rhombohedral (R3m) InGaZnO₄ in which 4% of the Zn is replaced by W ([W] = 4.9×10²⁰ cm⁻³), Ga and Zn each in their own layers, supercell of neutral dopants, lattice constants from undoped r2SCAN, 3m dopant site, SOC not included | DFT (r2SCAN) (remark: not checked against measurements) | average energy of the lowest majority-spin W d-like level in the conduction band referenced to the VBM: 2.11 eV | E_min(W d, majority spin, CB) − E_VBM: 2.11 eV | upper edge of the lowest majority-spin W d band in the conduction band, above the VBM: 2.12 eV | occupied fraction of the lowest W d-derived majority-spin level inside the conduction band: 100 % | share on W of the lowest majority-spin W d level in the conduction band: 70 %